Simulation summary

Cu<sub>2</sub>HgCl<sub>4</sub> (I-42m)
functional: r²SCAN
elastic constant C33: 23.72 GPa
elastic constant C44: 0.90 GPa
Poisson's ratio (Hill average): 0.432

ordered Ga<sub>0.75</sub>Al<sub>0.25</sub>P (P-4m2)
functional: LDA
elastic constant C33: 139.7 GPa
elastic constant C44: 68.75 GPa
Poisson's ratio (Hill average): 0.248
Vickers hardness (empirical estimate): 8.211 GPa
longitudinal speed of sound in a polycrystal: 6.556 km/s
transverse speed of sound in a polycrystal: 3.795 km/s

ordered CuAl<sub>0.5</sub>Ga<sub>0.5</sub>O<sub>2</sub> (P-3m1)
functional: PBE
elastic constant C33: 486.0 GPa
elastic constant C44: 34.88 GPa
Poisson's ratio (Hill average): 0.312
longitudinal speed of sound in a polycrystal: 6.720 km/s
transverse speed of sound in a polycrystal: 3.511 km/s
elastic Debye temperature: 529.0 K

Sr<sub>2</sub>ZrPbO<sub>6</sub> (P4/mmm), at the lattice parameters of Ba<sub>2</sub>ZrPbO<sub>6</sub>
functional: LDA
elastic constant C33: 261.3 GPa
elastic constant C44: 59.55 GPa
Poisson's ratio (Hill average): 0.265
longitudinal speed of sound in a polycrystal: 5.950 km/s
transverse speed of sound in a polycrystal: 3.367 km/s
elastic Debye temperature: 453.9 K